Calculated properties

PET-OMat-S (machine-learned potential) run on Mn5S2Te3 (R3m) (remark: not the ground state) finished: Hill-averaged shear modulus GH = 9.92 GPa, Hill-averaged Young's modulus = 26.64 GPa, C11 = 42.43 GPa, C12 = 19.83 GPa, C13 = 18.70 GPa, C33 = 56.07 GPa
SevenNet-0 (machine-learned potential) run on tetragonal AgZn2GaS4 (I-42m) finished: Hill-averaged shear modulus GH = 23.63 GPa, Hill-averaged Young's modulus = 63.08 GPa, C11 = 86.32 GPa, C12 = 54.64 GPa, C13 = 52.97 GPa, C33 = 78.99 GPa
DFT-LDA run on monoclinic NiAs2 (C2/c) finished: Hill-averaged shear modulus GH = 53.67 GPa, Hill-averaged Young's modulus = 136.2 GPa, Poisson's ratio (Voigt–Reuss–Hill average) = 0.269, aggregate compressional wave velocity VP = 4.955 km/s, polycrystalline shear wave velocity = 2.785 km/s
PET-OMat-S (machine-learned potential) run on tetragonal InScAl2Sb4 (I-4) finished: Hill-averaged shear modulus GH = 14.39 GPa, Hill-averaged Young's modulus = 38.83 GPa, C11 = 56.59 GPa, C12 = 37.86 GPa, C13 = 35.55 GPa, C33 = 56.10 GPa
PET-OMat-S (machine-learned potential) run on tetragonal Nb6MoZn (I4/mmm) finished: Hill-averaged shear modulus GH = 28.83 GPa, Hill-averaged Young's modulus = 81.73 GPa, C11 = 214.4 GPa, C12 = 147.4 GPa, C13 = 136.2 GPa, C33 = 216.7 GPa
DFT (PBEsol) run on InBiS2 (R-3m) finished: Hill-averaged shear modulus GH = 22.64 GPa, Hill-averaged Young's modulus = 57.50 GPa, C11 = 85.18 GPa, C12 = 27.58 GPa, C13 = 32.97 GPa, C33 = 40.93 GPa
MACE-MPA-0 (machine-learned potential) run on MgInGaHfO6 (R3) finished: Hill-averaged shear modulus GH = 70.15 GPa, Hill-averaged Young's modulus = 183.5 GPa, C11 = 265.4 GPa, C12 = 126.6 GPa, C13 = 99.16 GPa, C33 = 257.6 GPa
MACE-MPA-0 (machine-learned potential) run on Zr2Ni2GeSi (P4mm) finished: Hill-averaged shear modulus GH = 83.57 GPa, Hill-averaged Young's modulus = 212.4 GPa, C11 = 237.5 GPa, C12 = 103.0 GPa, C13 = 118.8 GPa, C33 = 232.9 GPa
PET-MAD-S 1.6 (machine-learned potential) run on Cu2GeO2 (C2/c) finished: Hill-averaged shear modulus GH = 31.68 GPa, Hill-averaged Young's modulus = 83.27 GPa, Poisson's ratio (Voigt–Reuss–Hill average) = 0.314, aggregate compressional wave velocity VP = 4.383 km/s, polycrystalline shear wave velocity = 2.281 km/s, θD from the mean sound velocity = 326.2 K
PET-MAD-S 1.6+D3(BJ) (machine-learned potential) run on monoclinic BiSAt (P21/m) (remark: doubtful: it relaxed to a cell whose proportions differ from the given one's by over 8%) finished: Hill-averaged shear modulus GH = 5.59 GPa, Hill-averaged Young's modulus = 14.93 GPa, Poisson's ratio (Voigt–Reuss–Hill average) = 0.335, aggregate compressional wave velocity VP = 1.787 km/s, polycrystalline shear wave velocity = 0.890 km/s, θD from the mean sound velocity = 90.56 K
SevenNet-l3i5 (machine-learned potential) run on triclinic MnAl2S2Se2 (P1) finished: Hill-averaged shear modulus GH = 19.45 GPa, Hill-averaged Young's modulus = 49.86 GPa, Poisson's ratio (Voigt–Reuss–Hill average) = 0.282, aggregate compressional wave velocity VP = 4.406 km/s, polycrystalline shear wave velocity = 2.428 km/s, θD from the mean sound velocity = 280.1 K
DFT (PBEsol) run on monoclinic BaSrZnO2Br2 (Cm) finished: Hill-averaged shear modulus GH = 18.64 GPa, Hill-averaged Young's modulus = 48.60 GPa, ω_max(Γ) of the simulation cell = 681.5 1/cm, enthalpy of mixing ΔH_mix from the C2/m end members Ba2ZnO2Br2 and Sr2ZnO2Br2 = 5.709 meV per atom, Poisson's ratio (Voigt–Reuss–Hill average) = 0.303, aggregate compressional wave velocity VP = 3.624 km/s
SevenNet-0 (machine-learned potential) run on rhombohedral Ir6PbGe5 (R32) finished: Hill-averaged shear modulus GH = 27.57 GPa, Hill-averaged Young's modulus = 77.94 GPa, ω_max(Γ) of the simulation cell = 193.6 1/cm, enthalpy of mixing ΔH_mix from the P63/mmc end members IrPb and IrGe = -77.62 meV per atom, Poisson's ratio (Voigt–Reuss–Hill average) = 0.414, aggregate compressional wave velocity VP = 3.625 km/s
DFT (PBEsol) run on In3GaSb4 (P-43m) finished: Hill-averaged shear modulus GH = 22.17 GPa, Hill-averaged Young's modulus = 57.06 GPa, C11 = 64.76 GPa, C12 = 34.54 GPa, C44 = 28.67 GPa, Poisson's ratio (Voigt–Reuss–Hill average) = 0.287
PET-OMAD-S+D3(BJ) (machine-learned potential) run on triclinic Ag2Hg2P2Se7S (P1) finished: Hill-averaged shear modulus GH = 19.30 GPa, Hill-averaged Young's modulus = 50.75 GPa, ω_max(Γ) of the simulation cell = 477.4 1/cm, enthalpy of mixing ΔH_mix from the Pc end members AgHgPS4 and AgHgPSe4 = 2.659 meV per atom, Poisson's ratio (Voigt–Reuss–Hill average) = 0.314, aggregate compressional wave velocity VP = 3.255 km/s
DFT (PBEsol) run on In4NPSb2 (I-4) finished: Hill-averaged shear modulus GH = 26.11 GPa, Hill-averaged Young's modulus = 68.78 GPa, C11 = 87.68 GPa, C12 = 50.43 GPa, C13 = 51.71 GPa, C33 = 81.10 GPa
MACE-MPA-0 (machine-learned potential) run on ZrGaAl2 (I4/mmm) finished: Hill-averaged shear modulus GH = 77.08 GPa, Hill-averaged Young's modulus = 182.6 GPa, C11 = 197.9 GPa, C12 = 103.6 GPa, C13 = 29.12 GPa, C33 = 168.3 GPa
rigid-ion Morse (force field) run on monoclinic BaSr2Ca2O5 (C2/m) finished: Hill-averaged shear modulus GH = 44.75 GPa, Hill-averaged Young's modulus = 113.7 GPa, ω_max(Γ) of the simulation cell = 492.2 1/cm, enthalpy of mixing ΔH_mix from the C2/m end members BaSr4O5 and BaCa4O5 = 13.97 meV per atom, Poisson's ratio (Voigt–Reuss–Hill average) = 0.270, aggregate compressional wave velocity VP = 5.422 km/s
EAM (force field) run on ZrAuCuAl (F-43m) finished: Hill-averaged shear modulus GH = 11.90 GPa, Hill-averaged Young's modulus = 34.41 GPa, C11 = 106.6 GPa, C12 = 105.6 GPa, C44 = 37.38 GPa, Poisson's ratio (Voigt–Reuss–Hill average) = 0.446
DFT (PBEsol) run on FeAlGa (Fdd2) finished: Hill-averaged shear modulus GH = 89.31 GPa, Hill-averaged Young's modulus = 225.7 GPa, ω_max(Γ) of the simulation cell = 413.1 1/cm, enthalpy of mixing ΔH_mix from the Fddd end members FeAl2 and FeGa2 = -25.72 meV per atom, Poisson's ratio (Voigt–Reuss–Hill average) = 0.264, aggregate compressional wave velocity VP = 6.429 km/s
DFT (PBEsol) run on thortveitite-type Sc2Ge2O7 finished: Hill-averaged shear modulus GH = 55.30 GPa, Hill-averaged Young's modulus = 147.7 GPa, Poisson's ratio (Voigt–Reuss–Hill average) = 0.335, aggregate compressional wave velocity VP = 7.278 km/s, polycrystalline shear wave velocity = 3.624 km/s
PET-OMAD-S (machine-learned potential) run on monoclinic Mg4GeSe3S2 (Cm) finished: Hill-averaged shear modulus GH = 43.14 GPa, Hill-averaged Young's modulus = 106.7 GPa, ω_max(Γ) of the simulation cell = 263.6 1/cm, enthalpy of mixing ΔH_mix from the I4 end members Mg4GeS5 and Mg4GeSe5 = 8.757 meV per atom, Poisson's ratio (Voigt–Reuss–Hill average) = 0.236, aggregate compressional wave velocity VP = 5.575 km/s
DFT (PBEsol) run on orthorhombic Hg4SeTe3 (Pmm2) finished: Hill-averaged shear modulus GH = 13.91 GPa, Hill-averaged Young's modulus = 37.74 GPa, Poisson's ratio (Voigt–Reuss–Hill average) = 0.357, aggregate compressional wave velocity VP = 2.803 km/s, polycrystalline shear wave velocity = 1.323 km/s, θD from the mean sound velocity = 138.2 K
PET-MAD-S 1.6 (machine-learned potential) run on rhombohedral RbAlSbH (R3m) finished: Hill-averaged shear modulus GH = 17.40 GPa, Hill-averaged Young's modulus = 43.19 GPa, C11 = 60.75 GPa, C12 = 20.97 GPa, C13 = 11.14 GPa, C33 = 46.73 GPa
SevenNet-0 (machine-learned potential) run on orthorhombic Nb2VRh (Ama2) finished: Hill-averaged shear modulus GH = 34.37 GPa, Hill-averaged Young's modulus = 97.49 GPa, Poisson's ratio (Voigt–Reuss–Hill average) = 0.418, aggregate compressional wave velocity VP = 5.312 km/s, polycrystalline shear wave velocity = 1.990 km/s, θD from the mean sound velocity = 265.5 K
PET-OMAD-S (machine-learned potential) run on hexagonal Ti6PtAl2 (P-62m) finished: Hill-averaged shear modulus GH = 58.59 GPa, Hill-averaged Young's modulus = 150.1 GPa, C11 = 204.8 GPa, C12 = 85.78 GPa, C13 = 78.73 GPa, C33 = 146.5 GPa
DFT (PBEsol) run on tetragonal TiMnGa (I4mm) finished: Hill-averaged shear modulus GH = 91.88 GPa, Hill-averaged Young's modulus = 234.1 GPa, C11 = 282.8 GPa, C12 = 120.1 GPa, C13 = 126.7 GPa
SevenNet-0+D3(BJ) (machine-learned potential) run on monoclinic Sb2OSSe (C2/m) finished: Hill-averaged shear modulus GH = 14.24 GPa, Hill-averaged Young's modulus = 37.17 GPa, Poisson's ratio (Voigt–Reuss–Hill average) = 0.305
MACE-MPA-0 (machine-learned potential) run on hexagonal WNi2 (P6/mmm) finished: Hill-averaged shear modulus GH = 98.17 GPa, Hill-averaged Young's modulus = 262.5 GPa, C11 = 411.3 GPa, C12 = 209.3 GPa, C13 = 151.1 GPa, C33 = 578.9 GPa
BEEF-vdW run on hexagonal RbY2TlS4 (P-6m2) finished: Hill-averaged shear modulus GH = 24.75 GPa, Hill-averaged Young's modulus = 62.15 GPa, C11 = 80.54 GPa, C12 = 25.95 GPa, C13 = 22.89 GPa
PET-OMAD-S (machine-learned potential) run on B2 TiRu (Pm-3m) finished: Hill-averaged shear modulus GH = 103.1 GPa, Hill-averaged Young's modulus = 265.0 GPa, C11 = 396.4 GPa, C12 = 110.9 GPa, C44 = 82.69 GPa, ω_max(Γ) of the simulation cell = 282.3 1/cm
PET-MAD-S 1.6 (machine-learned potential) run on tetragonal LaScIr (P4/nmm) (remark: doubtful: it relaxed to a cell whose proportions differ from the given one's by over 8%) finished: Hill-averaged shear modulus GH = 8.52 GPa, Hill-averaged Young's modulus = 24.61 GPa, C11 = 89.97 GPa, C12 = 62.47 GPa, C13 = 60.41 GPa, C33 = 125.0 GPa